DFT results

DFT (r2SCAN) predicts that Ti2FeHg (P4/nmm) has a formation enthalpy of -0.08 eV per atom.

RPBE predicts that a (0 1 0)-oriented PtGe4 surface (#68) (remark: on (010), with the saddle 0.62 eV below the gas) has a RPBE energy barrier for dissociative chemisorption of O2(g) of 0.00 eV.

DFT (r2SCAN) predicts that Na2GeO3 (#144) has a formation enthalpy of -1.88 eV per atom.

DFT (r2SCAN) predicts that Lu2Nb3N (P4/nmm) has a formation enthalpy of -0.63 eV per atom.

DFT (r2SCAN) predicts that Cd2AlPaO6 (P21/c) has a density ρ of 7.97 g/cm^3, an energy relative to competing phases of 81 meV per atom and a crystal binding energy relative to isolated atoms of 5.54 eV per atom.

RPBE gives the (110) surface of LaCu3O4 (Pm-3n) a hydrogen adsorption energy calculated with the RPBE functional of -0.99 eV, a sulfur adsorption energy calculated with the RPBE functional of 0.18 eV and a DFT-RPBE ΔΔE_ads(H − S) of -1.17 eV.

As measured, ZnTe0.5Se0.5 (alloy, F-43m) has a band gap of 2.12 eV. hybrid DFT (HSE06) predicts that ordered ZnTe0.5Se0.5 (#160) has a calculated Eg of 1.51 eV.

DFT (r2SCAN) gives La5Ge3 (#193) a density ρ of 6.17 g/cm^3, an energy relative to competing phases of 39 meV per atom, a crystal binding energy relative to isolated atoms of 4.72 eV per atom and a total DOS at the Fermi energy of 0.68 per eV per atom.

DFT (r2SCAN) predicts that Cu2Mg3 (#127) has a bulk modulus K of 65 GPa.

DFT (r2SCAN) gives a (1 1 0)-oriented BiAgCs2Cl6 double perovskite surface a specific surface energy of 0.20 J/m2.

DFT (r2SCAN) predicts that PaLaO4 (#166) has a density ρ of 8.48 g/cm^3, an energy relative to competing phases of -139 meV per atom and a crystal binding energy relative to isolated atoms of 7.60 eV per atom.

DFT (PBEsol) predicts that half-Heusler ScAuSn (F-43m) has a formation enthalpy of -0.82 eV per atom.

r2SCAN+U gives Fe2Ba2GeO7 (#9) a density ρ of 4.90 g/cm^3 and an energy relative to competing phases of 19 meV per atom.

DFT (r2SCAN) gives a (0 0 1)-oriented Sc8Rb3S12 surface (#12) a WF of 2.19 eV.

r2SCANh predicts that Sc15Zn7YRaO32 (#160) has a magnetic moment per atom of 0.00 Bohr magnetons per atom.

DFT (r2SCAN) predicts that a (3 1 4)-oriented AlRe4Ta3 surface (#139) has a specific surface energy of 3.37 J/m2.

DFT (r2SCAN) gives a (10-11)-oriented MoB2 surface (#194) a specific surface energy of 2.76 J/m2.

DFT (r2SCAN) gives a neutral N monovacancy in Ni3Mo6GeN2 (#5) a total magnetic moment difference (cell with one vacancy minus perfect cell) of 0.00 Bohr magnetons.

hybrid DFT (HSE06) gives Zn7GeF16 (#6) a calculated electronic band gap Eg with SOC included of 4.24 eV.

DFT (r2SCAN) gives a (1 1 0)-oriented Ga2BeSiN4 surface (#82) a specific surface energy of 3.36 J/m2.

r2SCAN+rVV10 predicts that ordered Mg0.5Cd0.5Te (#164) has a mean atomic volume of 27.0 Å³/atom.

DFT (r2SCAN) gives the (113) surface of CuAg5In2 (P4/mmm) a WF of 4.37 eV.

DFT (r2SCAN) gives InCd2Mg5TlSe8 (#10) a modulus of elasticity in shear of 17 GPa and a Young's modulus of 45 GPa.

DFT (r2SCAN) predicts that Ba2B3C15 (P63/mmc) has a density ρ of 3.05 g/cm^3, an energy relative to competing phases of 54 meV per atom, a crystal binding energy relative to isolated atoms of 6.99 eV per atom and a total DOS at the Fermi energy of 0.24 per eV per atom.

hybrid DFT (HSE06) gives MgZnBe2Se4 (I-4) a hole Fermi surface complexity factor (HSE06) of 1.3, a HSE06 hole effective mass along the lightest direction of 0.72 m0, a HSE06-calculated hole mass mh along the highest-mass direction of 0.75 m0, a minimum vertical separation between the two highest valence bands near the VBM (HSE06) of 0.00 eV, an assured hole Fermi surface complexity factor (HSE06) of 1.3 and an assured valence-band density of states effective mass at the HSE06 level of 0.90 m0.

hybrid DFT (HSE06) predicts that AlBa2SbS2 (#62) has a calculated Eg of 1.74 eV.

RPA, on RPBE's structures gives a (1 1 1)-oriented Ag3Pd surface (#221) (sites: 1) a hydrogen adsorption energy in the random phase approximation of -0.09 eV.

r2SCAN+rVV10 gives LiCa3AlAs2S2 (P2/m) a bulk modulus K of 60 GPa.

r2SCAN+rVV10 predicts that RuTeSe (#198) has a calculated Eg of 0.52 eV.

r2SCANh predicts that TcMo7Zn23CuN32 (#8) has a calculated electronic band gap Eg with SOC included of 1.57 eV, a density ρ of 6.00 g/cm^3 and an energy relative to competing phases of 19 meV per atom.

DFT (r2SCAN) predicts that a (1 1 1)-oriented W7Ti surface (#123) has a specific surface energy of 3.81 J/m2.

the study of a defect (r2SCAN, against HSE06's band edges) gives Si replacing P in Al2InP3 (#36) an energy of formation of the defect with the Fermi energy at the gap centre, in the growth limit that favours it of 1.25 eV.